With DFT (PBEsol), we obtain for orthorhombic ordered Hg0.75Zn0.25Se0.5Te0.5 in Pmm2 (remark: without LO-TO splitting) a highest zone-center phonon of 183 cm-1.

Calculations on WAlB4 in P6/mmm with HSE12s yield an elastic constant C33 of 468.4 GPa, an elastic constant C44 of 56.40 GPa, a Poisson's ratio (Hill average) of 0.289, a longitudinal speed of sound in a polycrystal of 7.212 km/s, a transverse speed of sound in a polycrystal of 3.931 km/s and an elastic Debye temperature of 638.9 K.

Calculations on rhombohedral Al2B2CaO7 in R32 (under 2 GPa pressure) with r2SCAN meta-GGA yield a calculated band gap of 5.44 eV.

Calculations on rhombohedral N2SiZn in R-3m (under 6 GPa pressure) with HSE06@PBE yield a calculated smallest direct gap of 4.442 eV.

Calculations on tetragonal Ge2La2NSc2 in I4/mmm with DFT (PBEsol) yield a volume of 21.4 Å³/atom.

With r2SCAN meta-GGA, we obtain for orthorhombic Ge2N4Sn in Imma ((010) in-plane biaxial strain of +1.5%, no out-of-plane cell relaxation) an energy relative to the unstrained cell of 8.372 meV/atom and a mean in-plane stress, positive in tension of 7.860 GPa.

With HSE06 hybrid DFT, we obtain for orthorhombic F5GaKRb in Pmmm a calculated band gap of 7.99 eV.

With optB88-vdW, we obtain for monoclinic ordered NaHgTe0.5Se0.5 in C2/m (remark: doubtful: it includes the strain energy of another functional's geometry) an energy of mixing from NaHgSe and NaHgTe in the C2/m structure of 3.483 meV/atom.